DFT results

Formula  Space group  Case  Functional  Remark  Result
cluster of 2 Ti atoms on the bare GaAs(110) surface  -  lowest form found, including any reaction with the surface  rev-vdW-DF2  the same calculation in r2SCAN+rVV10 missed its lab check; it reacts with the surface, and a lower structure may well be missing  binding energy per atom against isolated adatoms (positive if bound) 0.70 eV; energy per atom relative to the bulk metal 0.65 eV; binding energy per atom against free atoms (positive if bound) 4.73 eV
clean Si(001)-(2×1) with one subsurface C atom just below the reaction site  -  reaction Si2H6(g) → Si2H5* + H* (dissociative adsorption) at the two atoms of one dimer (bare Si and bare Si), 2.36 nm² cell  transition-state theory on r2SCAN+rVV10  this method missed its lab check on barriers  log10 of the rate constant of crossing the barrier in s⁻¹ (from the adsorbed state, 800 °C) 10.8; log10 of the rate constant of crossing the barrier in s⁻¹ (from the adsorbed state, 1000 °C) 10.9
neutral Co atom interacting with a neutral Au atom in vacuum  -  lowest electronic state found, head-on collision, by centre-of-mass energy  scalar-relativistic ωB97M-V  not checked against measurements  distance of closest approach (at 1000 eV) 0.654 Å; distance of closest approach (at 3000 eV) 0.4784 Å
C15 CaPt2  Fd-3m  r2SCAN structure  PBEsol  -  ballistic conductance per area (across the (001) plane) 0.678 ×10¹⁵ S/m²; ballistic conductance per area (across the (110) plane) 0.699 ×10¹⁵ S/m²; ballistic conductance per area (across the (111) plane) 0.658 ×10¹⁵ S/m²
oxygen interstitial in low-density a-InGaZnO4 with a density of 5.53 g cm⁻³  -  at a site where it rests at charge 0 as a peroxide ion, with O bonded to Zn at 1.96 Å, In at 2.13 Å, and O bonded to In at 2.18 Å, In at 2.24 Å, In at 2.33 Å  HSE06 (relaxed in HSE06)  a learned potential made the glass; not checked against measurements, and a related check on crystals missed; one site in one model; includes a lasting rearrangement of the glass  transition level below conduction band (0/-1) 0.17 eV; transition level below conduction band (-1/-2) 1.31 eV; transition level above valence band (0/-2) 1.91 eV; transition level above valence band (0/-1) 2.48 eV; transition level above valence band (-1/-2) 1.34 eV
the gas-phase dissociative ionization e⁻ + CoBr(CO) → Co(CO)⁺ + Br + 2 e⁻  -  -  CCSD(T)//ωB97X-D3(BJ)  not checked against measurements  thermochemical threshold energy at 0 K 11.02 eV
zinc blende aluminium phosphide  -  titanium dopant on an aluminum site (Ti_Al), charge +1, no free-carrier scattering, 1e20 defects/cm³  PBEsol (partly with r2SCAN force constants) + T-matrix and Boltzmann transport  the same calculation in r2SCAN missed its lab check on dopants that give free carriers; the defect's scattering is probably a little low  mean phonon-defect scattering rate (1 THz) 0.28 ns⁻¹; mean phonon-defect scattering rate (1.5 THz) 1.7 ns⁻¹; mean phonon-defect scattering rate (2 THz) 6.9 ns⁻¹; mean phonon-defect scattering rate (3 THz) 110 ns⁻¹; mean phonon-defect scattering rate (4 THz) 86 ns⁻¹; mean phonon-defect scattering rate (6 THz) 56 ns⁻¹
a-Si3N4 with 4.3 NH2/nm² and 4.3 NH/nm²  -  benzotriazole adsorbed, 1.16 nm² cell  HSE06-D3(BJ)//r2SCAN+rVV10  not checked against measurements; one patch of a glass that a learned potential made; the slab has a lower form  molecular adsorption energy (negative if bound) -1.16 eV
clean Si(001)-(2×1)  -  reaction GeH4(g) → GeH3* + H* (dissociative adsorption; GeH3 goes to the Ge atom and H to the Si atom) at neighbouring atoms of two dimers in one row (bare Si and bare Ge), 2.36 nm² cell  transition-state theory on r2SCAN+rVV10  this method missed its lab check on barriers; a state with two lone dangling bonds may have a lower, spin-polarized form  log10 of the rate constant of crossing the barrier in s⁻¹ (from the adsorbed state, 800 °C) 10.1; log10 of the rate constant of crossing the barrier in s⁻¹ (from the adsorbed state, 1000 °C) 10.5
wurtzite cadmium(II) selenide  -  boron dopant on a selenium site (B_Se)  HSE06  -  emission width at 300 K (hole capture at charge -1) 0.39 eV
amorphous multicomponent oxide with In, Ga and Zn cations in a mole ratio of 2:1:1  -  O atom (of those within 4 Å) whose 1s level changes most at an O vacancy (charge +2)  HSE06 ΔSCF on r2SCAN geometries  not checked against measurements; a learned potential made the glass; without the cell's charged background, about 0.2 eV higher per unit of positive charge; some sites aren't minima in HSE06; some sites include a lasting rearrangement of the glass  core-level O 1s binding-energy shift (relative to its element's mean in the defect-free film, mean over the 5 sites where it's bonded to 1 In, 1 Ga and 1 Zn) 0.33 eV
Al/Pd-terminated B20 PdAl(100) with a flat, clean surface  -  cut with its top layer 0.96 Å above the next (Al/Pd) layer, primitive surface cell  r2SCAN  not checked against measurements; leaves out conduction by topological surface states  fraction of electrons reflected into another band 0.30
reaction H2SO4 + Ta(O)(OH)2(OTa(O)(OH)2) → Ta(O)(OH)2(OS(O)2(OH)) + Ta(O)(OH)3 in aqueous solution  -  undissociated molecules at 1 mol/L in pure water, no explicit solvent  r2SCAN-D4/SMD//B3LYP-D4  checked against only a few measurements  Gibbs energy of reaction at 25 °C -9.9 kJ/mol
MoOF* on O-precovered Mo(110), 6.2 O nm⁻²  -  1.12 nm² cell  r2SCAN+rVV10//rev-vdW-DF2  the same calculation in rev-vdW-DF2 missed its lab check on clean surfaces; the layer rearranges into a higher form than its reference, and a lower one may exist  adsorption energy (negative if bound) -4.71 eV; change in adsorption energy from the clean surface (positive if weaker) 0.86 eV
the fourth transition state in the aqueous cleavage of the Si-O bond of Si(CH2SiH3)(OH)2-OSiH3 (a cluster model of a low-k film or a silane's monolayer) by HF with H3O⁺  -  3 further explicit waters, etchant at 1 mol/L, its parts already together, associative path; at this point: H transfer  B3LYP-D4/C-PCM  -  Si-O distance (bond to the leaving group) 1.961 Å; magnitude of the imaginary frequency 403 cm-1
bare Ru(0001) surface  -  recoil ejection of Ru from the surface, kick along the outward normal to the Ru atom, which has 9 Ru-Ru bonds to the surface and is outermost, 0.76 nm² cell at 0 K  PBEsol on r2SCAN geometries  the same calculation in r2SCAN missed its lab check on differences between elements' cohesive energies  frozen-atom removal energy (to take neutral Ru far away with every atom frozen) 9.72 eV
clean (001)-oriented C54 TiSi2 surface  -  S atom (bonded to H and C, and to Ti of the surface) of intact adsorbed BuSH, coverage 0.64 per nm²  RPBE ΔSCF on r2SCAN+rVV10 geometries  not checked against measurements; the thin slab distorts; the surface is metastable, as it has a lower form  core-level S 2p3/2 binding-energy shift (relative to S bonded to H and C in gaseous BuSH, after adding the adsorbate-free surface's work function) -1.46 eV
BF3 adsorbate on Si(110) with a complete Si–H termination layer  -  coverage 0.80 per nm², intact  RPBE-D3//r2SCAN+rVV10  not checked against measurements  adsorption energy (negative if bound) -0.13 eV
sapphire (aluminium oxide)  -  complex of a carbon dopant on an aluminum site and hydrogen at an interstitial site (C_Al–H_i), charge 0, atom: C with 1 H at 1.04 Å and 3 O at 1.45 Å, part of the defect  r2SCAN ΔSCF  such values missed their lab check; less sure, as charge may have moved towards the hole  core-level C 1s binding-energy shift (relative to C on Al's site at charge +1) -2.77 eV; final-state (screening) part of the C 1s shift (relative to C on Al's site at charge +1) 0.22 eV
aqueous reaction H2O + [Si(OH)3(OB(OH)3)]⁻ → [B(OH)4]⁻ + Si(OH)4  -  undissociated molecules at 1 mol/L in pure water, no explicit solvent  DLPNO-CCSD(T)/CBS//B3LYP-D4 plus ωB97M-V/SMD solvation  checked against only a few measurements  Gibbs energy of reaction at 25 °C 11.0 kJ/mol
amorphous multicomponent oxide with In, Ga and Zn cations in a mole ratio of 1:1:4  -  O atom (bonded to 1 In and 3 Zn at 1.97 to 2.19 Å) (the lower in coupling of 2 such), defect-free, quenched sample 2  HSE06 on r2SCAN geometries  such values missed their lab check; a learned potential made the glass  quadrupole coupling C_Q of ¹⁷O -2.86 MHz
polar o-ZrO2 with 6.25% of the cations replaced by Sn  -  stress-free, one quasi-random Zr30Sn2O64 cell, uniform polarization reversal through the tetragonal structure  PBEsol  not checked against measurements  switching barrier 37.9 meV per formula unit; energy of the reversed state relative to the start, with the dopants left in place 0.8 meV per formula unit; spontaneous polarization (half the charge switched along c) 52.5 μC/cm²
Nb4NiSi  P4/mcc  r2SCAN structure  r2SCAN  -  product ρλ of resistivity and mean free path (constant mean free path, along a) 21.9 ×10⁻¹⁶ Ω m²; product ρλ of resistivity and mean free path (constant mean free path, along c) 10.4 ×10⁻¹⁶ Ω m²; product ρλ of resistivity and mean free path (constant mean free path, from the conductivity's mean over directions) 16.0 ×10⁻¹⁶ Ω m²
monoclinic HfO2 (P21/c) missing 1.56% of its O atoms, with the resulting vacancies uncompensated  -  clamped to the polar phase's (001) plane at +2% biaxial strain, in its own lowest orientation, Hf32O63 cell  r2SCAN+rVV10  not checked against measurements  mean static permittivity (at fixed strain) 17.3; static permittivity normal to the film (at fixed strain, with its long axis in the film's plane and its twofold axis in the film's plane) 19.8; mean optical permittivity 4.70; lowest principal static permittivity (at fixed strain) 14.4; middle principal static permittivity (at fixed strain) 17.4; highest principal static permittivity (at fixed strain) 19.9